First-principles data

With DFT (r2SCAN), we obtain for Fe5Pt (space group Cmmm) a shear modulus of 83 GPa and a Young's modulus of 219 GPa. Calculations on tetragonal BeZnGe₂As₄ (space group I4̄2m, #121) with the study of doping limits (r²SCAN, against HSE06's band edges) yield a n-type doping limit below the conduction-band bottom of -0.52 eV and a p-type doping limit above the valence-band top of -0.29 eV.